## monoclinic HfMo3SSe5Te2 in Pm
r²SCAN+rVV10 results
mean Mo–neighbor distance (6 nearest neighbors): 2.589 Å
mean Hf–neighbor distance (6 nearest neighbors): 2.640 Å